Tc₅Si₃ (technetium silicide) (I4/mcm, no. 140), spin-orbit: if heavy / anisotropic Eliashberg theory in r2SCAN / superconducting temperature by anisotropic Eliashberg theory in r2SCAN, with any correction for spin-orbit coupling 12.1 K
Ag (metallic silver) / anisotropic Eliashberg theory in r2SCAN / superconducting temperature by anisotropic Eliashberg theory in r2SCAN, with any correction for spin-orbit coupling 0.0 K
Mg3B4 (R-3m), spin-orbit: if heavy / anisotropic Eliashberg theory in r2SCAN / superconducting temperature by anisotropic Eliashberg theory in r2SCAN, with any correction for spin-orbit coupling 31.0 K
alpha-ThSi2-type LaSi2 (I41/amd) / anisotropic Eliashberg theory in r2SCAN / superconducting temperature by anisotropic Eliashberg theory in r2SCAN, with any correction for spin-orbit coupling 1.9 K
Ti₃NbN₄ (titanium niobium nitride) (R3̄m, no. 166) / anisotropic Eliashberg theory in r2SCAN / superconducting temperature by anisotropic Eliashberg theory in r2SCAN, with any correction for spin-orbit coupling 3.8 K
Zr₂TiN (zirconium titanium nitride) (Immm, no. 71) / anisotropic Eliashberg theory in r2SCAN / superconducting temperature by anisotropic Eliashberg theory in r2SCAN, with any correction for spin-orbit coupling 0.3 K
La₃Rh₉SiB₅ (P6̄2m, no. 189), spin-orbit: if heavy / anisotropic Eliashberg theory in r2SCAN / superconducting temperature by anisotropic Eliashberg theory in r2SCAN, with any correction for spin-orbit coupling 4.4 K